DFT results

Within optB86b-vdW, a parallel bilayer of GaSe-type InS on ZrSe2 sliding from AbC AbbA to AbC BccB stacking (stacking notation starts at the bottom, capitals mark anions, common in-plane lattice imposed on the layers) (remark: not checked against measurements; sensitive to the choice of valence shells) is found to have an interlayer binding energy (in AbC AbbA stacking) of 20.85 meV/Å², a sliding barrier per unit cell out of AbC AbbA stacking of 27.62 meV per unit cell, an activation energy for interlayer sliding per unit area from AbC AbbA stacking of 2.192 meV Å⁻², a per-cell sliding energy barrier out of AbC BccB stacking of 7.12 meV per unit cell and a peak interlayer shear stress (out of AbC AbbA stacking) of 434 MPa.
Within r²SCAN+rVV10, a SnSSe/ZrSe2 van der Waals bilayer sliding from AbC AbC to AbC BcA stacking, upper SnSSe layer with Se facing ZrSe2, S facing vacuum and Sn in between (stacking notation starts at the bottom, capitals mark anions, common in-plane lattice imposed on the layers) (remark: not checked against measurements) is found to have an interlayer binding energy, AbC AbC stacking of 17.13 meV Å⁻², a ΔE_slide out of AbC AbC stacking of 22.34 meV per unit cell, a ΔEb/A for sliding out of AbC AbC stacking of 1.822 meV Å⁻², a ΔE_slide out of AbC BcA stacking of 7.99 meV per unit cell and an ideal interlayer shear strength for sliding from AbC AbC stacking of 368 MPa.
a HfSSe/HfSe2 van der Waals bilayer sliding from AbC AbC to AbC BcA stacking, upper HfSSe layer with Se facing HfSe2, S facing vacuum and Hf in between (stacking notation starts at the bottom, capitals mark anions, common in-plane lattice imposed on the layers) was studied in rev-vdW-DF2 (remark: not checked against measurements; sensitive to the choice of valence shells), where its interlayer binding energy, AbC AbC stacking equals 20.10 meV Å⁻², its ΔE_slide out of AbC AbC stacking equals 34.40 meV per unit cell, its ΔEb/A for sliding out of AbC AbC stacking equals 2.897 meV Å⁻², its ΔE_slide out of AbC BcA stacking equals 3.16 meV per unit cell and its ideal interlayer shear strength for sliding from AbC AbC stacking equals 535 MPa.
Within r²SCAN+rVV10, a bilayer of ZrSSe (S-Zr-Se from the bottom) on GaSe sliding from AbbA BaC to AbbA CbA stacking (sites lettered from the bottom, anions in capitals, strained to a common lattice) (remark: not checked against measurements) is found to have an interlayer binding energy (in AbbA CbA stacking) of 16.11 meV/Å², a sliding energy barrier out of the AbbA CbA stacking of 20.05 meV per unit cell, a sliding barrier per area (out of AbbA CbA stacking) of 1.653 meV/Å² and an Eb for sliding from AbbA BaC stacking of 8.36 meV per unit cell.
ZrSSe on SnS2 with the Se plane at the interface (Se-Zr-S upward), sliding from AbC AcB to AbC BaC stacking (stacking notation starts at the bottom, capitals mark anions, common in-plane lattice imposed on the layers) was studied in rev-vdW-DF2 (remark: not checked against measurements; sensitive to the choice of valence shells), where its interlayer binding energy in AbC BaC stacking equals 18.46 meV Å⁻², its sliding energy barrier from AbC BaC stacking equals 21.09 meV per unit cell, its areal energy barrier to sliding, leaving the AbC BaC stacking configuration equals 1.784 meV Å⁻², its sliding energy barrier from AbC AcB stacking equals 10.50 meV per unit cell and its maximum interlayer shear stress for sliding out of AbC BaC stacking equals 396 MPa.
the interlayer sliding transition AbC AbC → AbC BcA in parallel bilayer MgBr2 (site order: bottom to top, uppercase = anion) was studied in r²SCAN+rVV10 (remark: not checked against measurements), where its interlayer binding energy, AbC AbC stacking equals 11.03 meV Å⁻², its ΔE_slide out of AbC AbC stacking equals 11.23 meV per unit cell, its ΔEb/A for sliding out of AbC AbC stacking equals 0.888 meV Å⁻², its ΔE_slide out of AbC BcA stacking equals 10.31 meV per unit cell and its ideal interlayer shear strength for sliding from AbC AbC stacking equals 203 MPa.
a bilayer of GaSe-type Ga2SSe (S-Ga-Ga-Se from the bottom) on H-MoTe2 sliding from AbA BaaB to AbA CbbC stacking (sites lettered from the bottom, anions in capitals, strained to a common lattice) was studied in r²SCAN+rVV10 (remark: not checked against measurements), where its interlayer binding energy (in AbA BaaB stacking) equals 17.57 meV/Å², its sliding barrier (out of AbA BaaB stacking) equals 19.72 meV per unit cell, its sliding barrier per area (out of AbA BaaB stacking) equals 1.757 meV/Å² and its sliding barrier (out of AbA CbbC stacking) equals 8.56 meV per unit cell.
Within rev-vdW-DF2, monolayer GaSe on a polar monolayer of α-In2Se3-type Ga2Se3 (1×1 on 1×1 cells, the polar layer strained to fit, the polar layer's dipole away from GaSe, which lies on its sixfold side) (remark: not checked against measurements; sensitive to the choice of valence shells) is found to have an interlayer binding energy of 17.01 meV Å⁻² and a van der Waals gap (distance between facing atomic planes) of 3.110 angstrom.
Within rev-vdW-DF2, a WSe2 stack of 5 layers with layer stacking AbA BcB CaC AbA CaC, sites lettered from the bottom (site order: bottom to top, uppercase = anion) (remark: not checked against measurements; sensitive to the choice of valence shells) is found to have an interlayer E_bind (per interface) of 22.48 meV Å⁻².
Within rev-vdW-DF2, an antiparallel bilayer of Sb2Te3 sliding from AbCaB CbAcB to AbCaB AcBaC stacking (site order: bottom to top, uppercase = anion) (remark: not checked against measurements; sensitive to the choice of valence shells) is found to have an interlayer binding energy of 22.23 meV Å⁻², an interlayer sliding barrier of 35.78 meV per unit cell, a sliding barrier per area ΔE/A of 2.260 meV Å⁻² and a peak shear stress between the layers of 465 MPa.
Within rev-vdW-DF2, a parallel bilayer of GaSe-type AlS on GaS sliding from AbbA BccB to AbbA CaaC stacking (stacking notation starts at the bottom, capitals mark anions, common in-plane lattice imposed on the layers) (remark: not checked against measurements; this method probably binds layers somewhat too strongly) is found to have an interlayer binding energy (in AbbA CaaC stacking) of 16.24 meV/Å², a sliding barrier (out of AbbA CaaC stacking) of 13.17 meV per unit cell, a sliding barrier per area (out of AbbA CaaC stacking) of 1.184 meV/Å² and a sliding barrier (out of AbbA BccB stacking) of 12.66 meV per unit cell.
Within DFT (LDA), an antiparallel bilayer of CdI2-type ZnBr2 on SnSe2 sliding from AbC AcB to AbC BaC stacking (stacking notation starts at the bottom, capitals mark anions, common in-plane lattice imposed on the layers) (remark: not checked against measurements; the LDA lacks long-range dispersion) is found to have an interlayer binding energy in AbC AcB stacking of 8.92 meV Å⁻².
Within optB86b-vdW, the AbbA BccB-to-AbbA CaaC sliding path of the Te-In-In-Se-Se-In-In-Te (bottom to top) In2SeTe bilayer of GaSe-type layers (site order: bottom to top, uppercase = anion) (remark: not checked against measurements; sensitive to the choice of valence shells) is found to have an interlayer binding energy of 18.91 meV Å⁻², an interlayer sliding barrier of 26.33 meV per unit cell, a sliding barrier per area ΔE/A of 1.749 meV Å⁻² and a peak shear stress between the layers of 364 MPa.
a 4-layer stack of H-MoTe2 in AbA BaB AcA CaC stacking (site order: bottom to top, uppercase = anion) was studied in rev-vdW-DF2 (remark: not checked against measurements; sensitive to the choice of valence shells), where its interlayer E_bind (per interface) equals 23.64 meV Å⁻².
a bilayer of GaSe-type GaInTe2 (Te-Ga-In-Te from the bottom) sliding from AbbA BccB to AbbA CaaC stacking (site order: bottom to top, uppercase = anion) was studied in optB86b-vdW (remark: not checked against measurements; sensitive to the choice of valence shells), where its interlayer binding energy (in AbbA BccB stacking) equals 18.59 meV/Å², its sliding barrier (out of AbbA BccB stacking) equals 25.53 meV per unit cell, its sliding barrier per area (out of AbbA BccB stacking) equals 1.678 meV/Å², its sliding barrier (out of AbbA CaaC stacking) equals 20.00 meV per unit cell and its peak interlayer shear stress (out of AbbA BccB stacking) equals 342 MPa.
a PtS2 monolayer on a polar single-layer α-In2Se3 substrate (commensurate 2×2/√3×√3 heterobilayer, twist angle 30°, strain applied to the polar layer, whose dipole points at PtS2 on its 4-fold coordinated face) was studied in optB86b-vdW (remark: not checked against measurements; sensitive to the choice of valence shells), where its interlayer binding energy equals 16.47 meV Å⁻² and its van der Waals gap (distance between facing atomic planes) equals 3.270 angstrom.
Within optB86b-vdW, a parallel MoSi2N4 bilayer sliding from AbBcBbA BcCaCcB to AbBcBbA CaAbAaC stacking (site order: bottom to top, uppercase = anion) (remark: not checked against measurements; this method probably binds layers somewhat too strongly) is found to have an interlayer binding energy of 26.75 meV Å⁻², an interlayer sliding barrier of 11.58 meV per unit cell and a sliding barrier per area ΔE/A of 1.587 meV Å⁻².
a 6-layer stack of BN in Ab Ca Bc Ca Ab Bc stacking (site order: bottom to top, uppercase = anion) was studied in r²SCAN+rVV10 (remark: not checked against measurements), where its interlayer E_bind (per interface) equals 21.71 meV Å⁻².